First-principles data

ZnHgV2O7 [C2], C2 order with 33% unlike pairs | PET-MAD-S 1.6 (machine-learned potential) | average volume per atom 13.5 A^3/atom